AuGaBr4, atomically thin sheet, constrained to the AgGaBr4 lattice by PBE → conduction band minimum below the vacuum level 4.71 eV